SiH2I2* dissociation into SiHI2* and H* on Si-terminated CoSi2(111) with 9.0 preadsorbed Cl atoms per nm², surface cell area 1.12 nm²; harmonic transition-state theory on optB88-vdW//rev-vdW-DF2 (remark: the same calculation in rev-vdW-DF2 missed its lab check on clean surfaces' barriers; the surface itself rearranges; the layer rearranges into a higher form than its reference, and a lower one may exist; may include a further rebuilding of the surface); base-10 logarithm of the forward reaction rate constant in s⁻¹ at 200 °C -7.5; base-10 logarithm of the forward reaction rate constant in s⁻¹ at 300 °C -3.9; base-10 logarithm of the forward reaction rate constant in s⁻¹ at 400 °C -1.4; lg(k_rev/s⁻¹) at 300 °C, site-normalised, unit coverages 9.7; log10(sr) at 300 °C, with sr the reactive sticking coefficient without blocking by the layer -16.5
AlHBr2* → AlBr2* + H* on the Al-terminated D0₂₃ ZrAl3(110) surface; harmonic transition-state theory on RPBE//rev-vdW-DF2; base-10 logarithm of the forward reaction rate constant in s⁻¹ at 200 °C 10.6; base-10 logarithm of the forward reaction rate constant in s⁻¹ at 300 °C 11.1; base-10 logarithm of the forward reaction rate constant in s⁻¹ at 400 °C 11.5; lg(k_rev/s⁻¹) at 300 °C, site-normalised, unit coverages 11.6; log10 of the reaction probability per gas-surface collision at 300 °C 0.0
conversion of adsorbed RuH2 and adsorbed hydrogen into adsorbed RuH and adsorbed H2 on Al/Ru-terminated RuAl(110); harmonic transition-state theory on optB88-vdW//rev-vdW-DF2 (remark: the same calculation in rev-vdW-DF2 missed its lab check on barriers; probably too high; only an estimate, as no saddle converged); base-10 logarithm of the per-site forward rate constant in s⁻¹ at 200 °C and unit coverages 0.6; base-10 logarithm of the per-site forward rate constant in s⁻¹ at 300 °C and unit coverages 3.4; base-10 logarithm of the per-site forward rate constant in s⁻¹ at 400 °C and unit coverages 5.4; lg(k_rev/s⁻¹) at 300 °C, site-normalised, unit coverages 5.6
reaction Ru(dmbd)(CO)3* + O* → Ru(CH3C(CH2)C(CH2)CH2)(CO)3* + OH* on Ru(10-15) precovered with 5.9 O per nm², 1.69 nm² cell, dmbd: 2,3-dimethylbutadiene; harmonic transition-state theory on optB88-vdW//rev-vdW-DF2 (remark: the same calculation in rev-vdW-DF2 missed its lab check on clean surfaces' barriers; the search may have missed a lower arrangement of the layer; may be too fast, as any rise to the separated fragments isn't counted); base-10 logarithm of the per-site forward rate constant in s⁻¹ at 200 °C and unit coverages -2.6; base-10 logarithm of the per-site forward rate constant in s⁻¹ at 300 °C and unit coverages 0.1; base-10 logarithm of the per-site forward rate constant in s⁻¹ at 400 °C and unit coverages 2.0
the reaction Ir(EtCp)(CO)2* + H* → Ir(CO)2* + EtCpH* on Ir(111), EtCpH: 1-ethylcyclopentadiene; harmonic transition-state theory on r2SCAN+rVV10//rev-vdW-DF2 (remark: the same calculation in rev-vdW-DF2 missed its lab check on barriers; an adsorbate's ring lies on the surface, and has nearly left its metal; the saddle is only one stage's, and another may be higher; DFT didn't follow the whole path); base-10 logarithm of the per-site forward rate constant in s⁻¹ at 200 °C and unit coverages -4.4; base-10 logarithm of the per-site forward rate constant in s⁻¹ at 300 °C and unit coverages -1.5; base-10 logarithm of the per-site forward rate constant in s⁻¹ at 400 °C and unit coverages 0.5
surface step Rh(CH2CHCH2)3* + O* → Rh(CH2CHCH2)2(CH2CHCH)* + OH* on an Rh(111) slab carrying 10.2 preadsorbed O atoms per nm², surface cell area 1.57 nm²; harmonic transition-state theory on RPBE//rev-vdW-DF2 (remark: an adsorbed state may be short-lived; may be too fast, as any rise to the separated fragments isn't counted); base-10 logarithm of the per-site forward rate constant in s⁻¹ at 200 °C and unit coverages -6.5; base-10 logarithm of the per-site forward rate constant in s⁻¹ at 300 °C and unit coverages -3.1; base-10 logarithm of the per-site forward rate constant in s⁻¹ at 400 °C and unit coverages -0.6
the reaction MoO2I2* + Si* → MoO2I* + SiI* on Mo(321) precovered with 5.4 Si per nm², 1.11 nm² cell; harmonic transition-state theory on rev-vdW-DF2 (remark: this method missed its lab check on clean surfaces' barriers; it may split as it lands; may be too fast, as any rise to the separated fragments isn't counted); base-10 logarithm of the per-site forward rate constant in s⁻¹ at 200 °C and unit coverages 4.6; base-10 logarithm of the per-site forward rate constant in s⁻¹ at 300 °C and unit coverages 6.0; base-10 logarithm of the per-site forward rate constant in s⁻¹ at 400 °C and unit coverages 7.0
reaction TaH(NH2)Cp2* + H* → Ta(NH2)Cp2* + H2* on N-terminated ε-TaN(10-11); harmonic transition-state theory on optB88-vdW//rev-vdW-DF2 (remark: the same calculation in rev-vdW-DF2 missed its lab check on barriers; an adsorbate's ring lies on the surface, and has nearly left its metal; the path's real top is probably higher; only an estimate, as no saddle converged; a reactant or product has no intact minimum); base-10 logarithm of the per-site forward rate constant in s⁻¹ at 200 °C and unit coverages -2.4; base-10 logarithm of the per-site forward rate constant in s⁻¹ at 300 °C and unit coverages 0.5; base-10 logarithm of the per-site forward rate constant in s⁻¹ at 400 °C and unit coverages 2.5